First-principles data

Hf₃SiO₈ in P4̄3m was studied in DFT-r2SCAN, where its static k value equals 18.3. Within DFT-r2SCAN, MgIr2ZnGa2 in P-3m1 is found to have a cell length a of 4.308 angstrom, a c of 5.394 angstrom, a calculated density of 11.75 g/cc and a nearest-neighbor distance averaged over all atoms of 2.601 angstrom. VBiO₅ in C2/c (biaxially strained by +0.75% in the (001) plane) was studied in r²SCAN50+SOC, where its calculated minimum direct band gap equals 5.357 eV. CaZrH₆ in Fm3̄m was studied in GLLB-SC, where its electron effective mass equals 1.27 m_0. Within r²SCAN+SOC, Sr8CoIrAu2 in I4/mmm (remark: doubtful) is found to have a maximum spin magnetic moment on a single atom of 1.456 Bohr magnetons. In₅N₂PAs₂ in R3m was studied in TASK, where its density of states within about 0.2 eV of the Fermi energy equals 0.087 states/eV per atom. Within r²SCAN+D3(BJ), MgVI3Br in C2/m is found to have a cell volume per atom of 31.9 Å³/atom. Within DFT-PBEsol, Mg₄AlSn in P4/mmm is found to have a bulk resistivity × MFP, basal plane of 18.79 10⁻¹⁶ Ω m², a ρλ along the c-axis of 20.42 10⁻¹⁶ Ω m², a Poisson's ratio (Voigt–Reuss–Hill average) of 0.265, a polycrystalline P-wave velocity of 5.196 km/s, a transverse wave speed c_T in a polycrystalline solid of 2.940 km/s and an elastic Debye temperature θ_D of 333.6 K. Within DD-r²SCANH, 6H-CdI2 in P3m1 is found to have a calculated E_g of 3.93 eV. In the lab, CdI2 (phase not stated) shows a band gap of 3.1 eV (bulk). Mg₄ZnS₃Se₂ in R3m (biaxially strained by +1% in the (0001) plane) was studied in LDA+U, where its cell volume per atom equals 22.7 Å³/atom. Within MACE-MPA-0 (machine-learned potential), HfPdCuGa in F4̄3m is found to have an E_f of -0.51 eV atom⁻¹. Within DD-RSH-CAM, SnSi4O9 in C2 (on the lattice of SnGe4O9) is found to have a calculated E_g of 6.58 eV.